First-principles data

## PdSn, film with its surfaces parallel to the (110) planes, about 10 Å thick, with Pb for the outermost Sn
BEEF-vdW results
calculated band gap: 0.00 eV

## PdCu8(100) surface in I4/mmm, 7.6 Å film
DFT-HSE06 results
calculated band gap: 0.00 eV

## CsAuSe2S in C2/c
DFT-HSE06 results
calculated band gap: 2.52 eV

## ScPt2In(110) surface in P4/mmm, 17.0 Å film
DFT-HSE06 results
calculated band gap: 0.00 eV

## MgY2Cd4 in C2/m
DFT-PBEsol results
calculated band gap: 0.00 eV

## PtNi2, film with its surfaces parallel to the (010) planes, about 11 Å thick, with Pd for the outermost Ni
DFT-HSE06 results
calculated band gap: 0.00 eV

## Hf2S3 in C2/m
DFT-PBEsol results
calculated band gap: 0.00 eV

## ordered PbSn2ZnSe0.5S3.5 in P1
DFT-PBEsol results
calculated band gap: 0.65 eV

## ZrVSe4 in P2_1
OFR2 results
calculated band gap: 0.00 eV

## nickel monoselenide(0001) surface in P6_3/m, 3.7 Å film
r²SCAN+rVV10 results
calculated band gap: 0.20 eV

## Fr2NaInF6(110) surface in Fm-3m, 6.4 Å film
DFT-HSE06 results
calculated band gap: 6.80 eV

## Ba4O3 in P-43m
evGW@r²SCAN results
calculated band gap: 0.46 eV